{"compound": "Hf4SiN3(10-10) surface", "space_group": "#194", "method": "RPBE", "RPBE adsorption energy of H [eV]": -0.40, "RPBE adsorption energy of S [eV]": -1.92, "RPBE adsorption energy difference E_ads(H) − E_ads(S) [eV]": 1.53}
{"compound": "ZrHf2O6", "space_group": "#29", "method": "DFT-HSE06", "computed direct gap Eg^dir [eV]": 5.92}
{"compound": "Ti8AlMg30CuN32", "space_group": "#1", "method": "r2SCANh", "mass density [g/cm³]": 3.25, "formation energy with respect to competing phases [meV atom⁻¹]": 63}
{"compound": "YLa3S6", "space_group": "#11", "method": "DFT-HSE06", "computed direct gap Eg^dir [eV]": 1.61, "computed band gap with SOC [eV]": 1.59}
{"compound": "AuCu", "space_group": "#141", "method": "DFT-r2SCAN", "magnetic moment [μ_B/atom]": 0.0}
{"compound": "Ga2InSb2As", "space_group": "#36", "method": "DFT-HSE06", "computed direct gap Eg^dir [eV]": 0.75, "computed band gap with SOC [eV]": 0.58}
{"compound": "PaPd6Pb", "space_group": "P4/mmm", "method": "DFT-r2SCAN", "computed E_gap [eV]": 0.0}
{"compound": "AlLiP2Se6", "space_group": "#163", "method": "DFT-HSE06", "computed E_gap [eV]": 2.8}
{"compound": "SnLi2F6(0001) surface", "space_group": "#162", "system": "against: Si", "method": "r2SCAN+rVV10", "semilocal IP [eV]": 10.52, "semilocal EA [eV]": 4.31}
{"compound": "WRuTi7Hf15O48", "space_group": "#35", "method": "DFT-r2SCAN", "V/N [Å³/atom]": 12}
{"compound": "Hg3K2S4", "space_group": "#60", "method": "r2SCAN+rVV10", "rigidity modulus [GPa]": 14, "E [GPa]": 36}
{"compound": "Pt5Ni7", "space_group": "#3", "method": "DFT-r2SCAN", "mass density [g/cm³]": 14.91, "formation energy with respect to competing phases [meV atom⁻¹]": 23, "E_coh [eV atom⁻¹]": 5.18, "Fermi-level density of states [per eV per atom]": 0.78}